First-principles data

Q: What does TASK give for interstitial O near the interface of SiO2 on 4H-SiC(1-100) (0.1 Å into the amorphous SiO2 from interface 2, bonded to 3 Si at charge +2, bonded to 2 Si at charge -2) (remark: one site in one model; its rebonding leaves an atom further out short of a bond; its depth differs with its charge; the same calculation in HSE06 missed its lab check)?
A: The trap energy ET − EV for the 0/-2 transition, with EV of 4H-SiC is 2.52 eV.